compound & symmetry & system & theory & remark & result \\
\hline
LaSiO & #166 & - & LDA & - & E$_{form}$ -2.3 eV atom⁻¹ \\
Sr4Ni3H12 & Im-3m & - & r2SCAN & - & E$_{form}$ -0.5 eV atom⁻¹ \\
lanthanum molybdenum oxide LaMoO$_{3}$ & #63 & - & r2SCAN+U & - & ρ 7.08 g cm⁻³; decomposition energy (negative if stable) 86 meV atom⁻¹ \\
Zn$_{2}$AsI & #33 & - & r2SCAN & - & bulk modulus B 39 GPa \\
B22P3Se4 & P-3m1 & - & HSE06 & - & calculated minimum direct energy gap 3.57 eV \\
lead selenide PbSe$_{3}$ & #113 & - & HSE06 & - & smallest vertical energy difference, up to 5 eV, between the electron band and the next band near the conduction band edge in HSE06 1.63 eV \\
iron aluminum silicide Fe$_{5}$AlSi$_{4}$ & #123 & - & r2SCAN & - & bulk modulus B 258 GPa \\
lutetium tantalum phosphide LuTaP$_{2}$ & #194 & temperature: 300 & r2SCAN & without scattering by electrons; metallic, and in good metals electrons carry most of the heat; the lattice part leaves out scattering by electrons, so may be too high & max. principal κ$_{L}$ (300 K, BTE, r2SCAN) 38.81 W/mK; isotopically pure average lattice thermal conductivity at room temperature (r2SCAN, BTE) 35.43 W/mK; lattice thermal conductivity along the a axis at room temperature from the Boltzmann transport equation with r2SCAN 38.81 W/mK; BTE-calculated b-direction phonon thermal conductivity κ$_{ph}$ at room temperature in r2SCAN 38.81 W/mK; c-axis lattice thermal conductivity at room temperature from the Boltzmann transport equation with r2SCAN 28.51 W/mK \\